Simulation summary

rev-vdW-DF2 run on TiSn2Te6 (R-3, rhombohedral), R3 chemical order, 67% hetero-pairs (remark: doubtful: it relaxed to a cell whose proportions differ from the given one's by over 8%) finished: density of states within about 0.4 eV of the Fermi energy = 0.701 states/eV per atom, energy difference ΔE with respect to the R-3 arrangement having 67% dissimilar-atom pairs = 1.493 meV/atom
evGW0@r²SCAN run on CTe2 (Pbcn), at 1 GPa finished: calculated direct gap E_g,dir = 1.665 eV
vdW-DF3-opt2 run on HfTi3SiC2 (Cmcm, orthorhombic) finished: formation energy per atom = -0.85 eV per atom
rVV10 run on C4H5NO4Se (P-1), +0.8% uniaxial strain along [010] finished: maximum distance from O to its first-shell neighbors = 1.635 Å
PBEsol run on Ti2N2Te (P-3m1) finished: density of states within about 0.2 eV of the Fermi energy = 0.317 states/eV per atom, modulus of rigidity (Hill average) = 63.82 GPa, VRH Young's modulus = 165.1 GPa, elastic stiffness c11 = 250.8 GPa, elastic stiffness c12 = 154.3 GPa, elastic stiffness c13 = 63.45 GPa
GW (G0W0 from HSE06) run on SnS3 (P21/m), at 1.5 GPa finished: calculated direct gap E_g,dir = 0.850 eV, median optical transition energy = 2.774 eV
HSE06 run on Sc2PSe (Pmmn, orthorhombic), cell parameters taken from Sc2AsSe finished: calculated band-gap energy = 0.00 eV
PET-OMat-S (machine-learned potential) run on Fe6AlGe (P4/mmm, tetragonal) finished: elastic stiffness c44 = 109.6 GPa, Poisson's ratio (Voigt–Reuss–Hill average) = 0.312